Computed values

GaNi3RuY4 in Cm was studied in DFT (r2SCAN), where its mean distance from Ni to its 2 nearest neighbours equals 2.441 Å and its mean distance from Ru to its 2 nearest neighbours equals 2.482 Å. C2Ni3Pd3 in C2 was studied in DFT (r2SCAN), where its mean distance from Ni to its 2 nearest neighbours equals 1.865 Å and its mean distance from Pd to its 2 nearest neighbours equals 2.085 Å. Y4Ni2Ru2Ga in Cm was studied in DFT (r2SCAN), where its mean distance from Ni to its 2 nearest neighbours equals 2.461 Å and its mean distance from Ru to its 2 nearest neighbours equals 2.485 Å.